Relaxed structures from a DFT study of these cases:
- H2 adsorbed on a full inhibitor layer of acetylacetone (enol) (bound by Hacac → C5H7O2* + ½ H2; 2.4 per nm²) on bare Pt(111)
- the reaction C5H7O2* + H2 → Hacac + H* at a full inhibitor layer of acetylacetone (enol) (bound by Hacac → C5H7O2* + ½ H2; 2.4 per nm²) on bare Pt(111)

They can include metastable forms and reference structures, such as a clean host or a free molecule. Learned potentials proposed many of the starting structures, and made any amorphous part.

A slab (C20H28O8Pt100), relaxed in r2SCAN+rVV10 with the first 50 atoms held:
156
Lattice="13.878 0 0 -6.939 12.0187 0 0 0 27.5" pbc="T T F"
Pt 0 1.602 6
Pt 2.776 1.602 6
Pt 5.551 1.602 6
Pt 8.327 1.602 6
Pt 11.102 1.602 6
Pt -1.388 4.006 6
Pt 1.388 4.006 6
Pt 4.163 4.006 6
Pt 6.939 4.006 6
Pt 9.715 4.006 6
Pt -2.776 6.41 6
Pt 0 6.41 6
Pt 2.776 6.41 6
Pt 5.551 6.41 6
Pt 8.327 6.41 6
Pt -4.163 8.814 6
Pt -1.388 8.814 6
Pt 1.388 8.814 6
Pt 4.163 8.814 6
Pt 6.939 8.814 6
Pt -5.551 11.217 6
Pt -2.776 11.217 6
Pt 0 11.217 6
Pt 2.776 11.217 6
Pt 5.551 11.217 6
Pt 1.388 0.801 8.266
Pt 4.163 0.801 8.266
Pt 6.939 0.801 8.266
Pt 9.715 0.801 8.266
Pt 12.49 0.801 8.266
Pt 0 3.205 8.266
Pt 2.776 3.205 8.266
Pt 5.551 3.205 8.266
Pt 8.327 3.205 8.266
Pt 11.102 3.205 8.266
Pt -1.388 5.609 8.266
Pt 1.388 5.609 8.266
Pt 4.163 5.609 8.266
Pt 6.939 5.609 8.266
Pt 9.715 5.609 8.266
Pt -2.776 8.012 8.266
Pt 0 8.012 8.266
Pt 2.776 8.012 8.266
Pt 5.551 8.012 8.266
Pt 8.327 8.012 8.266
Pt -4.163 10.416 8.266
Pt -1.388 10.416 8.266
Pt 1.388 10.416 8.266
Pt 4.163 10.416 8.266
Pt 6.939 10.416 8.266
Pt 0.012 -0.001 10.531
Pt -1.38 2.424 10.528
Pt 1.409 2.39 10.539
Pt 4.156 2.372 10.518
Pt 6.935 2.427 10.535
Pt 9.719 2.397 10.485
Pt -0.004 4.784 10.531
Pt 2.779 4.799 10.484
Pt 8.319 4.793 10.523
Pt -4.144 7.194 10.502
Pt -1.387 7.193 10.506
Pt 1.404 7.226 10.508
Pt 4.195 7.188 10.532
Pt 6.936 7.203 10.521
Pt -5.544 9.641 10.522
Pt -2.763 9.61 10.477
Pt 2.781 9.588 10.537
Pt 5.556 9.614 10.495
Pt -1.351 12.001 10.515
Pt 1.378 12.004 10.532
Pt 4.17 12.015 10.473
Pt 2.767 0.003 10.559
Pt -2.752 4.809 10.551
Pt 5.573 4.803 10.557
Pt 0.043 9.61 10.552
Pt 4.151 3.975 12.747
Pt 9.703 3.984 12.739
Pt 0.042 6.404 12.731
Pt 8.353 6.429 12.739
Pt -1.379 8.786 12.726
Pt -2.743 11.181 12.73
Pt -0.02 1.6 12.77
Pt 5.562 1.579 12.774
Pt 8.35 1.576 12.761
Pt 11.094 1.571 12.777
Pt 1.388 4.003 12.784
Pt 2.782 6.372 12.767
Pt -4.156 8.811 12.757
Pt 4.204 8.82 12.783
Pt 6.958 8.807 12.764
Pt 2.826 11.22 12.752
Pt 5.549 11.213 12.782
Pt 2.791 1.605 12.936
Pt -2.772 6.425 12.894
Pt 5.531 6.416 12.92
Pt -5.554 11.201 12.94
Pt -0.002 11.203 12.94
Pt -1.405 3.966 12.965
Pt 6.95 3.982 12.956
Pt 1.442 8.779 12.956
C 2.72 1.603 15.037
C 5.348 6.25 15.004
C -2.762 6.442 14.993
C -0.193 10.893 15.016
H 11.026 3.751 15.14
C -1.821 4.097 15.091
C 6.779 4.173 15.115
H 4.485 5.6 15.134
C 1.262 8.839 15.116
H -1.038 10.217 15.135
C -5.571 11.479 15.086
H 0.475 0.075 15.169
H 5.864 3.588 15.221
H 10.141 6.041 15.246
H 0.35 8.256 15.236
C 2.605 0.193 15.295
H 1.83 2.179 15.287
C -1.692 5.528 15.278
C 6.584 5.602 15.319
C 1.069 10.267 15.292
H 12.158 1.344 15.367
H 7.229 1.607 15.383
H 3.635 2.031 15.44
H 2.125 6.176 15.446
H 5.229 7.236 15.446
H -2.595 7.447 15.374
H 6.1 9.928 15.379
H -0.345 11.839 15.52
O -0.568 6.009 15.746
C -5.669 10.165 15.744
O 2.052 11.008 15.736
O -3.285 11.572 15.738
H 8.959 1.689 15.782
C -0.865 3.257 15.823
C 7.958 3.576 15.75
O 7.549 6.318 15.829
C 2.429 8.264 15.809
H 0.03 5.194 15.915
H 2.841 10.375 15.867
H -3.601 10.597 15.878
C 7.976 2.108 15.995
H 8.309 5.656 16.023
O 3.422 8.957 16.084
O -4.645 9.538 16.066
C 6.856 9.662 16.122
C 12.562 1.89 16.228
O 0.243 3.697 16.179
O 8.904 4.28 16.157
C 2.337 6.85 16.285
H 6.891 8.587 16.277
H -0.498 1.342 16.692
H 3.257 6.562 16.786
H 11.746 2.001 16.95
H 1.499 6.773 16.982
H 7.76 1.937 17.056
H 6.577 10.143 17.067

A slab (C20H30O8Pt100), relaxed in r2SCAN+rVV10 with the first 50 atoms held:
158
Lattice="13.878 0 0 -6.939 12.0187 0 0 0 27.5" pbc="T T F"
Pt 0 1.602 6
Pt 2.776 1.602 6
Pt 5.551 1.602 6
Pt 8.327 1.602 6
Pt 11.102 1.602 6
Pt -1.388 4.006 6
Pt 1.388 4.006 6
Pt 4.163 4.006 6
Pt 6.939 4.006 6
Pt 9.715 4.006 6
Pt -2.776 6.41 6
Pt 0 6.41 6
Pt 2.776 6.41 6
Pt 5.551 6.41 6
Pt 8.327 6.41 6
Pt -4.163 8.814 6
Pt -1.388 8.814 6
Pt 1.388 8.814 6
Pt 4.163 8.814 6
Pt 6.939 8.814 6
Pt -5.551 11.217 6
Pt -2.776 11.217 6
Pt 0 11.217 6
Pt 2.776 11.217 6
Pt 5.551 11.217 6
Pt 1.388 0.801 8.266
Pt 4.163 0.801 8.266
Pt 6.939 0.801 8.266
Pt 9.715 0.801 8.266
Pt 12.49 0.801 8.266
Pt 0 3.205 8.266
Pt 2.776 3.205 8.266
Pt 5.551 3.205 8.266
Pt 8.327 3.205 8.266
Pt 11.102 3.205 8.266
Pt -1.388 5.609 8.266
Pt 1.388 5.609 8.266
Pt 4.163 5.609 8.266
Pt 6.939 5.609 8.266
Pt 9.715 5.609 8.266
Pt -2.776 8.012 8.266
Pt 0 8.012 8.266
Pt 2.776 8.012 8.266
Pt 5.551 8.012 8.266
Pt 8.327 8.012 8.266
Pt -4.163 10.416 8.266
Pt -1.388 10.416 8.266
Pt 1.388 10.416 8.266
Pt 4.163 10.416 8.266
Pt 6.939 10.416 8.266
Pt -1.381 2.423 10.526
Pt 1.408 2.39 10.538
Pt 4.156 2.372 10.518
Pt 6.935 2.424 10.537
Pt 9.718 2.396 10.487
Pt -2.755 4.807 10.549
Pt -0.006 4.784 10.532
Pt 2.778 4.799 10.484
Pt 8.314 4.791 10.525
Pt -4.148 7.194 10.501
Pt -1.39 7.192 10.508
Pt 1.403 7.225 10.508
Pt 4.193 7.188 10.531
Pt 6.933 7.202 10.521
Pt -5.544 9.64 10.523
Pt -2.762 9.61 10.478
Pt 0.041 9.608 10.549
Pt 2.779 9.587 10.537
Pt 5.555 9.613 10.494
Pt -6.927 12.017 10.532
Pt -1.353 12.003 10.513
Pt 1.38 12.004 10.528
Pt 4.171 12.015 10.473
Pt 2.767 0.003 10.559
Pt 5.572 4.801 10.556
Pt 4.148 3.974 12.746
Pt 9.699 3.982 12.74
Pt 0.039 6.404 12.733
Pt 8.348 6.425 12.74
Pt -1.383 8.786 12.729
Pt -2.743 11.179 12.731
Pt 2.827 11.218 12.749
Pt -0.022 1.598 12.768
Pt 5.56 1.579 12.775
Pt 8.349 1.574 12.769
Pt 11.094 1.57 12.776
Pt 1.385 4.002 12.784
Pt 2.779 6.372 12.767
Pt -4.158 8.809 12.756
Pt 4.202 8.817 12.782
Pt 6.955 8.804 12.765
Pt 5.548 11.21 12.782
Pt 2.787 1.603 12.936
Pt -2.776 6.421 12.89
Pt 5.529 6.412 12.918
Pt -5.554 11.196 12.94
Pt 0 11.203 12.923
Pt -1.408 3.966 12.964
Pt 6.947 3.977 12.966
Pt 1.437 8.779 12.956
C 2.704 1.612 15.037
C 5.348 6.237 15.001
C -2.791 6.426 14.989
C -0.173 10.934 15.003
H 11.021 3.735 15.137
C -1.829 4.091 15.09
C 6.758 4.145 15.133
H 4.479 5.595 15.134
C 1.25 8.855 15.117
H -1.034 10.285 15.144
C -5.563 11.474 15.087
H 0.476 0.061 15.174
H 8.236 1.552 15.188
H 5.832 3.579 15.233
H 10.115 6.01 15.228
H 0.33 8.284 15.239
C 2.605 0.202 15.294
H 1.807 2.18 15.279
C -1.713 5.523 15.277
C 6.579 5.578 15.317
C 1.078 10.287 15.283
H 12.182 1.335 15.363
H 3.613 2.052 15.443
H 2.102 6.182 15.44
H 5.238 7.224 15.445
H -2.639 7.431 15.374
H 6.124 9.9 15.383
H -0.292 11.902 15.472
O -0.594 6.015 15.746
C -5.646 10.159 15.745
O 2.074 11.017 15.717
O -3.277 11.593 15.736
C -0.868 3.259 15.823
C 7.913 3.546 15.815
O 7.551 6.292 15.818
C 2.414 8.268 15.807
H 0.011 5.207 15.916
H 2.854 10.374 15.85
H -3.578 10.615 15.874
H 8.305 5.627 16.017
C 7.914 2.087 16.098
O 3.416 8.951 16.075
O -4.615 9.542 16.065
C 6.885 9.64 16.124
C 12.571 1.888 16.226
O 0.236 3.708 16.18
O 8.876 4.245 16.189
H 6.912 1.733 16.343
C 2.314 6.854 16.281
H 6.931 8.565 16.276
H -0.489 1.351 16.702
H 3.231 6.561 16.783
H 8.618 1.855 16.894
H 11.744 1.99 16.938
H 1.473 6.778 16.976
H 6.603 10.116 17.071
H -1.467 8.806 17.379
H -2.195 8.956 17.393

A slab (C20H30O8Pt100), relaxed in r2SCAN+rVV10 with the first 50 atoms held:
158
Lattice="13.878 0 0 -6.939 12.0187 0 0 0 27.5" pbc="T T F"
Pt 0 1.602 6
Pt 2.776 1.602 6
Pt 5.551 1.602 6
Pt 8.327 1.602 6
Pt 11.102 1.602 6
Pt -1.388 4.006 6
Pt 1.388 4.006 6
Pt 4.163 4.006 6
Pt 6.939 4.006 6
Pt 9.715 4.006 6
Pt -2.776 6.41 6
Pt 0 6.41 6
Pt 2.776 6.41 6
Pt 5.551 6.41 6
Pt 8.327 6.41 6
Pt -4.163 8.814 6
Pt -1.388 8.814 6
Pt 1.388 8.814 6
Pt 4.163 8.814 6
Pt 6.939 8.814 6
Pt -5.551 11.217 6
Pt -2.776 11.217 6
Pt 0 11.217 6
Pt 2.776 11.217 6
Pt 5.551 11.217 6
Pt 1.388 0.801 8.266
Pt 4.163 0.801 8.266
Pt 6.939 0.801 8.266
Pt 9.715 0.801 8.266
Pt 12.49 0.801 8.266
Pt 0 3.205 8.266
Pt 2.776 3.205 8.266
Pt 5.551 3.205 8.266
Pt 8.327 3.205 8.266
Pt 11.102 3.205 8.266
Pt -1.388 5.609 8.266
Pt 1.388 5.609 8.266
Pt 4.163 5.609 8.266
Pt 6.939 5.609 8.266
Pt 9.715 5.609 8.266
Pt -2.776 8.012 8.266
Pt 0 8.012 8.266
Pt 2.776 8.012 8.266
Pt 5.551 8.012 8.266
Pt 8.327 8.012 8.266
Pt -4.163 10.416 8.266
Pt -1.388 10.416 8.266
Pt 1.388 10.416 8.266
Pt 4.163 10.416 8.266
Pt 6.939 10.416 8.266
Pt 0.012 -0.001 10.531
Pt -1.38 2.425 10.528
Pt 1.409 2.39 10.54
Pt 4.156 2.372 10.518
Pt 6.934 2.427 10.534
Pt 9.719 2.397 10.485
Pt -0.004 4.785 10.532
Pt 2.778 4.799 10.484
Pt 8.319 4.793 10.523
Pt -4.144 7.194 10.502
Pt -1.387 7.194 10.507
Pt 1.404 7.226 10.508
Pt 4.195 7.188 10.532
Pt 6.935 7.203 10.523
Pt -5.544 9.639 10.522
Pt -2.763 9.61 10.477
Pt 2.781 9.588 10.536
Pt 5.556 9.614 10.495
Pt -1.352 12 10.515
Pt 1.378 12.004 10.531
Pt 4.17 12.015 10.473
Pt 2.766 0.002 10.559
Pt -2.752 4.81 10.551
Pt 5.573 4.802 10.557
Pt 0.042 9.61 10.552
Pt 4.15 3.975 12.747
Pt 9.703 3.984 12.739
Pt 0.041 6.405 12.732
Pt 8.353 6.429 12.741
Pt -1.38 8.787 12.728
Pt -2.745 11.18 12.73
Pt -0.022 1.601 12.771
Pt 5.561 1.58 12.773
Pt 8.349 1.577 12.76
Pt 11.093 1.57 12.777
Pt 1.388 4.002 12.785
Pt 2.781 6.372 12.766
Pt -4.157 8.811 12.758
Pt 4.204 8.819 12.782
Pt 6.957 8.806 12.765
Pt 2.825 11.22 12.75
Pt 5.547 11.213 12.782
Pt 2.791 1.604 12.937
Pt -2.771 6.426 12.895
Pt 5.53 6.415 12.921
Pt -5.557 11.2 12.938
Pt -0.004 11.203 12.94
Pt -1.406 3.966 12.965
Pt 6.951 3.984 12.957
Pt 1.441 8.78 12.954
C 2.725 1.59 15.038
C 5.34 6.239 15.004
C -2.759 6.445 14.994
C -0.191 10.904 15.017
H 11.02 3.753 15.138
C -1.825 4.096 15.091
C 6.787 4.171 15.117
H 4.481 5.583 15.131
C 1.263 8.848 15.111
H -1.037 10.23 15.142
C -5.581 11.476 15.084
H 0.469 0.078 15.166
H 5.878 3.577 15.223
H 10.141 6.048 15.246
H 0.35 8.269 15.234
C 2.6 0.18 15.294
H 7.292 1.604 15.349
H 1.839 2.171 15.291
C -1.693 5.526 15.28
C 6.58 5.598 15.322
C 1.071 10.277 15.291
H 12.129 1.348 15.371
H 3.644 2.01 15.442
H 2.122 6.185 15.446
H 5.214 7.223 15.448
H -2.587 7.449 15.375
H 6.073 9.956 15.389
H -0.341 11.853 15.518
O -0.568 6.003 15.75
C -5.689 10.162 15.741
O 2.054 11.016 15.737
O -3.295 11.55 15.736
H 9.005 1.716 15.81
C -0.873 3.252 15.823
C 7.971 3.585 15.752
O 7.538 6.322 15.835
C 2.428 8.272 15.808
H 0.028 5.185 15.919
H 2.842 10.382 15.868
H -3.618 10.577 15.875
C 8.007 2.116 15.99
H 8.303 5.666 16.03
O 3.421 8.965 16.085
O -4.669 9.526 16.061
C 6.833 9.669 16.12
C 12.549 1.888 16.228
O 0.236 3.689 16.18
O 8.908 4.297 16.165
C 2.334 6.859 16.284
H 6.855 8.591 16.258
H -0.511 1.331 16.681
H 3.252 6.57 16.787
H 7.755 1.934 17.041
H 11.744 2.003 16.962
H 1.495 6.785 16.981
H 6.569 10.136 17.077
H -0.967 8.177 17.488
H -0.86 8.834 17.82

A slab (C20H28O8Pt100), relaxed in r2SCAN+rVV10 with the first 50 atoms held:
156
Lattice="13.878 0 0 -6.939 12.0187 0 0 0 27.5" pbc="T T F"
Pt 0 1.602 6
Pt 2.776 1.602 6
Pt 5.551 1.602 6
Pt 8.327 1.602 6
Pt 11.102 1.602 6
Pt -1.388 4.006 6
Pt 1.388 4.006 6
Pt 4.163 4.006 6
Pt 6.939 4.006 6
Pt 9.715 4.006 6
Pt -2.776 6.41 6
Pt 0 6.41 6
Pt 2.776 6.41 6
Pt 5.551 6.41 6
Pt 8.327 6.41 6
Pt -4.163 8.814 6
Pt -1.388 8.814 6
Pt 1.388 8.814 6
Pt 4.163 8.814 6
Pt 6.939 8.814 6
Pt -5.551 11.217 6
Pt -2.776 11.217 6
Pt 0 11.217 6
Pt 2.776 11.217 6
Pt 5.551 11.217 6
Pt 1.388 0.801 8.266
Pt 4.163 0.801 8.266
Pt 6.939 0.801 8.266
Pt 9.715 0.801 8.266
Pt 12.49 0.801 8.266
Pt 0 3.205 8.266
Pt 2.776 3.205 8.266
Pt 5.551 3.205 8.266
Pt 8.327 3.205 8.266
Pt 11.102 3.205 8.266
Pt -1.388 5.609 8.266
Pt 1.388 5.609 8.266
Pt 4.163 5.609 8.266
Pt 6.939 5.609 8.266
Pt 9.715 5.609 8.266
Pt -2.776 8.012 8.266
Pt 0 8.012 8.266
Pt 2.776 8.012 8.266
Pt 5.551 8.012 8.266
Pt 8.327 8.012 8.266
Pt -4.163 10.416 8.266
Pt -1.388 10.416 8.266
Pt 1.388 10.416 8.266
Pt 4.163 10.416 8.266
Pt 6.939 10.416 8.266
Pt -1.38 2.424 10.527
Pt 1.408 2.391 10.538
Pt 4.156 2.371 10.519
Pt 6.935 2.425 10.538
Pt 9.718 2.396 10.486
Pt -0.005 4.785 10.532
Pt 2.778 4.799 10.484
Pt 8.317 4.791 10.525
Pt -4.145 7.194 10.502
Pt -1.389 7.193 10.508
Pt 1.403 7.226 10.509
Pt 4.194 7.187 10.532
Pt 6.935 7.202 10.522
Pt -5.543 9.639 10.521
Pt -2.762 9.609 10.478
Pt 2.781 9.587 10.537
Pt 5.556 9.612 10.495
Pt -6.926 12.017 10.531
Pt -1.353 12.001 10.514
Pt 1.38 12.004 10.528
Pt 4.172 12.015 10.473
Pt 2.766 0.002 10.559
Pt -2.754 4.808 10.55
Pt 5.573 4.801 10.557
Pt 0.042 9.609 10.551
Pt 4.15 3.973 12.747
Pt 9.701 3.983 12.74
Pt 0.041 6.405 12.733
Pt 8.352 6.426 12.74
Pt -1.379 8.787 12.729
Pt -2.744 11.179 12.731
Pt 2.828 11.218 12.748
Pt -0.021 1.6 12.77
Pt 5.56 1.579 12.775
Pt 8.35 1.573 12.768
Pt 11.094 1.569 12.776
Pt 1.387 4.002 12.784
Pt 2.78 6.372 12.766
Pt -4.156 8.81 12.758
Pt 4.204 8.816 12.782
Pt 6.958 8.804 12.764
Pt 5.549 11.211 12.781
Pt 2.789 1.604 12.936
Pt -2.772 6.425 12.895
Pt 5.53 6.41 12.919
Pt -5.555 11.199 12.939
Pt -0.001 11.202 12.927
Pt -1.407 3.965 12.964
Pt 6.95 3.977 12.965
Pt 1.44 8.78 12.957
C 2.713 1.603 15.037
C 5.346 6.232 15
C -2.771 6.437 14.993
C -0.169 10.941 15.008
H 11.02 3.746 15.136
C -1.827 4.094 15.09
C 6.771 4.15 15.133
H 4.482 5.584 15.134
C 1.258 8.864 15.118
C -5.573 11.476 15.085
H 0.47 0.069 15.168
H 8.226 1.565 15.175
H 5.849 3.577 15.233
H 10.132 6.032 15.243
H 0.34 8.293 15.243
H -1.029 10.291 15.153
C 2.601 0.193 15.296
H 1.821 2.176 15.285
C -1.7 5.524 15.278
C 6.582 5.582 15.317
C 1.084 10.296 15.286
H 12.135 1.346 15.371
H 3.626 2.034 15.444
H 2.111 6.194 15.439
H 5.229 7.218 15.444
H -2.608 7.441 15.377
H 6.095 9.941 15.39
H -0.288 11.911 15.476
O -0.576 6.007 15.745
C -5.667 10.16 15.739
O 2.079 11.027 15.72
O -3.289 11.574 15.742
C -0.872 3.253 15.823
C 7.93 3.56 15.818
O 7.548 6.304 15.816
C 2.423 8.279 15.807
H 0.022 5.193 15.915
H 2.86 10.384 15.852
H -3.603 10.598 15.879
H 8.306 5.645 16.02
C 7.942 2.1 16.098
O 3.424 8.963 16.076
O -4.641 9.536 16.061
C 6.86 9.648 16.113
C 12.553 1.888 16.227
O 0.235 3.694 16.179
O 8.884 4.266 16.198
H 6.894 8.568 16.23
C 2.325 6.865 16.28
H 6.949 1.748 16.381
H -0.506 1.334 16.683
H 3.244 6.572 16.779
H 8.675 1.867 16.867
H 11.746 2.002 16.959
H 1.486 6.789 16.977
H 6.596 10.093 17.08

A slab (C15H22O6Pt100), relaxed in r2SCAN+rVV10 with the first 50 atoms held:
143
Lattice="13.878 0 0 -6.939 12.0187 0 0 0 27.5" pbc="T T F"
Pt 0 1.602 6
Pt 2.776 1.602 6
Pt 5.551 1.602 6
Pt 8.327 1.602 6
Pt 11.102 1.602 6
Pt -1.388 4.006 6
Pt 1.388 4.006 6
Pt 4.163 4.006 6
Pt 6.939 4.006 6
Pt 9.715 4.006 6
Pt -2.776 6.41 6
Pt 0 6.41 6
Pt 2.776 6.41 6
Pt 5.551 6.41 6
Pt 8.327 6.41 6
Pt -4.163 8.814 6
Pt -1.388 8.814 6
Pt 1.388 8.814 6
Pt 4.163 8.814 6
Pt 6.939 8.814 6
Pt -5.551 11.217 6
Pt -2.776 11.217 6
Pt 0 11.217 6
Pt 2.776 11.217 6
Pt 5.551 11.217 6
Pt 1.388 0.801 8.266
Pt 4.163 0.801 8.266
Pt 6.939 0.801 8.266
Pt 9.715 0.801 8.266
Pt 12.49 0.801 8.266
Pt 0 3.205 8.266
Pt 2.776 3.205 8.266
Pt 5.551 3.205 8.266
Pt 8.327 3.205 8.266
Pt 11.102 3.205 8.266
Pt -1.388 5.609 8.266
Pt 1.388 5.609 8.266
Pt 4.163 5.609 8.266
Pt 6.939 5.609 8.266
Pt 9.715 5.609 8.266
Pt -2.776 8.012 8.266
Pt 0 8.012 8.266
Pt 2.776 8.012 8.266
Pt 5.551 8.012 8.266
Pt 8.327 8.012 8.266
Pt -4.163 10.416 8.266
Pt -1.388 10.416 8.266
Pt 1.388 10.416 8.266
Pt 4.163 10.416 8.266
Pt 6.939 10.416 8.266
Pt -1.372 2.392 10.488
Pt 1.412 2.387 10.538
Pt 4.157 2.367 10.519
Pt 6.939 2.43 10.538
Pt 9.721 2.398 10.493
Pt -2.764 4.798 10.49
Pt 0.016 4.802 10.489
Pt 2.786 4.799 10.489
Pt 8.327 4.798 10.539
Pt -4.161 7.212 10.493
Pt -1.378 7.205 10.487
Pt 1.398 7.234 10.529
Pt 4.197 7.182 10.537
Pt 6.938 7.197 10.548
Pt -2.772 9.605 10.492
Pt 2.773 9.589 10.538
Pt 5.561 9.6 10.503
Pt -6.919 12.005 10.536
Pt -1.362 12.001 10.52
Pt 1.375 12.011 10.526
Pt 4.168 12.007 10.477
Pt 5.582 4.797 10.56
Pt -5.542 9.635 10.553
Pt 0.026 9.62 10.564
Pt -4.172 12.013 10.57
Pt 4.154 3.966 12.744
Pt -2.737 11.178 12.745
Pt 2.82 11.227 12.748
Pt -0.027 1.62 12.769
Pt 5.575 1.592 12.776
Pt 8.368 1.588 12.761
Pt 11.118 1.597 12.784
Pt -1.366 3.984 12.786
Pt 1.378 4 12.784
Pt 9.777 3.99 12.777
Pt -2.724 6.366 12.78
Pt -0.003 6.369 12.776
Pt 2.756 6.372 12.767
Pt 8.404 6.372 12.772
Pt -4.098 8.809 12.818
Pt -1.393 8.761 12.757
Pt 4.169 8.809 12.782
Pt 6.912 8.816 12.799
Pt 5.535 11.216 12.772
Pt 2.8 1.605 12.937
Pt 5.502 6.385 12.939
Pt 0.006 11.215 12.934
Pt 6.99 3.993 12.966
Pt 1.39 8.763 12.96
Pt -5.571 11.227 12.961
H 8.331 8.029 13.636
C 2.714 1.585 15.032
C 5.305 6.134 15.019
C -0.102 11.063 15.028
C 6.95 4.202 15.114
H 4.508 5.4 15.137
C 1.104 8.846 15.1
C -5.691 11.539 15.1
H 0.386 0.187 15.161
H 8.155 1.707 15.15
H 0.123 8.38 15.189
H -1.029 10.528 15.223
C 2.523 0.183 15.308
H 1.844 2.197 15.27
H 6.114 3.528 15.309
C 6.609 5.612 15.316
C 1.079 10.285 15.291
H 3.643 1.971 15.445
H 1.443 6.14 15.371
H 5.896 10.12 15.382
H 6.856 0.034 15.473
H 5.087 7.095 15.48
C 8.23 3.766 15.723
O 2.148 10.899 15.727
O 7.498 6.433 15.792
C 2.189 8.113 15.777
C -5.868 10.243 15.782
O -3.409 11.511 15.762
H 8.36 5.877 15.925
H 2.851 10.174 15.864
H -3.787 10.556 15.929
C 8.434 2.318 16.018
O 9.094 4.592 16.05
O 3.25 8.678 16.084
O -4.882 9.582 16.144
C 6.628 9.795 16.125
C 1.916 6.701 16.183
H 6.608 8.715 16.245
H 9.472 2.126 16.278
H 2.829 6.212 16.511
H 7.785 2.03 16.852
H 1.205 6.722 17.016
H 6.363 10.256 17.085

A slab (C15H22O6Pt100), relaxed in r2SCAN+rVV10 with the first 50 atoms held:
143
Lattice="13.878 0 0 -6.939 12.0187 0 0 0 27.5" pbc="T T F"
Pt 0 1.602 6
Pt 2.776 1.602 6
Pt 5.551 1.602 6
Pt 8.327 1.602 6
Pt 11.102 1.602 6
Pt -1.388 4.006 6
Pt 1.388 4.006 6
Pt 4.163 4.006 6
Pt 6.939 4.006 6
Pt 9.715 4.006 6
Pt -2.776 6.41 6
Pt 0 6.41 6
Pt 2.776 6.41 6
Pt 5.551 6.41 6
Pt 8.327 6.41 6
Pt -4.163 8.814 6
Pt -1.388 8.814 6
Pt 1.388 8.814 6
Pt 4.163 8.814 6
Pt 6.939 8.814 6
Pt -5.551 11.217 6
Pt -2.776 11.217 6
Pt 0 11.217 6
Pt 2.776 11.217 6
Pt 5.551 11.217 6
Pt 1.388 0.801 8.266
Pt 4.163 0.801 8.266
Pt 6.939 0.801 8.266
Pt 9.715 0.801 8.266
Pt 12.49 0.801 8.266
Pt 0 3.205 8.266
Pt 2.776 3.205 8.266
Pt 5.551 3.205 8.266
Pt 8.327 3.205 8.266
Pt 11.102 3.205 8.266
Pt -1.388 5.609 8.266
Pt 1.388 5.609 8.266
Pt 4.163 5.609 8.266
Pt 6.939 5.609 8.266
Pt 9.715 5.609 8.266
Pt -2.776 8.012 8.266
Pt 0 8.012 8.266
Pt 2.776 8.012 8.266
Pt 5.551 8.012 8.266
Pt 8.327 8.012 8.266
Pt -4.163 10.416 8.266
Pt -1.388 10.416 8.266
Pt 1.388 10.416 8.266
Pt 4.163 10.416 8.266
Pt 6.939 10.416 8.266
Pt -1.373 2.396 10.488
Pt 1.408 2.387 10.535
Pt 4.156 2.372 10.52
Pt 6.94 2.426 10.538
Pt 9.725 2.398 10.492
Pt -2.765 4.811 10.501
Pt 0.014 4.803 10.487
Pt 2.787 4.799 10.49
Pt 8.328 4.791 10.529
Pt -4.156 7.215 10.494
Pt -1.381 7.206 10.502
Pt 1.399 7.227 10.529
Pt 4.196 7.185 10.535
Pt 6.934 7.198 10.528
Pt -5.532 9.639 10.544
Pt -2.761 9.61 10.498
Pt 2.764 9.587 10.54
Pt 5.554 9.608 10.494
Pt -6.919 12.004 10.534
Pt -1.357 12.006 10.519
Pt 1.373 12.004 10.528
Pt 4.164 12.009 10.478
Pt 2.77 0.001 10.565
Pt 5.58 4.795 10.56
Pt 0.019 9.61 10.573
Pt 8.371 6.41 12.734
Pt -2.746 11.203 12.737
Pt -0.029 1.613 12.766
Pt 5.573 1.598 12.778
Pt 8.371 1.586 12.759
Pt 11.119 1.593 12.785
Pt -1.367 3.983 12.789
Pt 1.379 3.999 12.781
Pt 4.158 3.974 12.751
Pt 9.767 3.987 12.775
Pt -2.751 6.338 12.824
Pt 0.013 6.359 12.771
Pt 2.774 6.372 12.769
Pt -4.185 8.814 12.816
Pt -1.372 8.783 12.786
Pt 4.185 8.812 12.78
Pt 6.948 8.799 12.763
Pt 2.824 11.225 12.75
Pt 5.538 11.21 12.774
Pt 2.789 1.61 12.937
Pt 5.526 6.402 12.931
Pt 0.006 11.219 12.937
Pt 6.99 3.989 12.958
Pt 1.406 8.764 12.962
Pt -5.576 11.209 12.962
H -2.772 8 13.69
C 2.679 1.599 15.031
C 5.368 6.174 15.015
C -0.112 11.039 15.031
C 6.974 4.209 15.106
C 1.129 8.841 15.102
C -5.677 11.517 15.1
H 0.385 0.142 15.17
H 8.069 1.685 15.178
H 4.561 5.457 15.159
H 0.156 8.359 15.195
H -1.029 10.483 15.213
C 2.521 0.193 15.307
H 1.79 2.188 15.258
H 6.127 3.554 15.315
C 6.669 5.629 15.285
H 5.967 9.973 15.344
C 1.08 10.28 15.294
H 1.544 6.132 15.359
H 6.821 0.004 15.489
H 3.593 2.012 15.451
H 5.18 7.144 15.47
C 8.252 3.752 15.699
O 7.595 6.44 15.707
O 2.139 10.91 15.732
H 8.442 5.862 15.848
C 2.225 8.126 15.779
C -5.817 10.214 15.78
O -3.392 11.547 15.759
H 2.854 10.197 15.869
H -3.746 10.583 15.926
C 8.43 2.304 16.008
O 9.138 4.564 16.008
O 3.278 8.707 16.085
O -4.813 9.578 16.138
C 6.691 9.735 16.127
H 9.477 2.083 16.199
C 1.978 6.708 16.183
H 6.713 8.668 16.328
H 2.896 6.246 16.536
H 7.836 2.057 16.895
H 1.243 6.711 16.995
H 6.378 10.261 17.038
